Computed values

monoclinic hafnium dioxide, W substitutional on Hf (WHf), charge -2, spin 1, about C1 symmetry, nucleus: Hf with 7 O at 2.01 to 2.27 Å, 3.19 Å from the atom with the most spin by DD-PBE0 on HSE06 geometries (remark: this charge is never the stable one) -> spin-up minus spin-down electron count in the atom's Voronoi cell 0.001 electrons
beta-Si3N4 (P63/m), Y on Si's site, charge -2, spin 1/2, about Cs symmetry, nucleus: Si with 4 N at 1.71 to 1.74 Å, 4.63 Å from the atom with the most spin by r2SCAN on HSE06 geometries (remark: this charge is never the stable one) -> spin-up minus spin-down electron count in the atom's Voronoi cell 0.029 electrons
α-quartz silicon dioxide, C substitutional on Si (CSi), charge +1, spin 1/2, about C1 symmetry, nucleus: Si with 4 O at 1.61 to 1.62 Å, 4.18 Å from the atom with the most spin by r2SCAN on HSE06 geometries -> spin-up minus spin-down electron count in the atom's Voronoi cell 0.000 electrons
4H-SiC (P63mc), B on C's site next to interstitial F, 4H polytype, charge +1, spin 1/2, on the quasi-cubic site of C, about Cs symmetry, nucleus: F with 1 B at 1.43 Å and 1 Si at 1.68 Å, part of the defect, 1.43 Å from the atom with the most spin by PBEsol on HSE06 geometries -> spin-up minus spin-down electron count in the atom's Voronoi cell 0.042 electrons
diamond cubic Si (Fd-3m), C on Si's site next to interstitial C, charge 0, spin 1, about D2d symmetry, nucleus: Si with 4 Si at 2.35 to 2.36 Å, 7.22 Å from the atom with the most spin, mean of 8 alike by r2SCAN on HSE06 geometries -> spin-up minus spin-down electron count in the atom's Voronoi cell 0.008 electrons
zinc-blende SiGe (F-43m), interstitial Cu, an ordered alloy, charge 0, spin 1/2, about Td symmetry, nucleus: Ge with 4 Si at 2.40 Å, 4.81 Å from the atom with the most spin, mean of 4 alike by DD-PBE0 on HSE06 geometries (remark: probably depends on the cell's size) -> spin-up minus spin-down electron count in the atom's Voronoi cell 0.002 electrons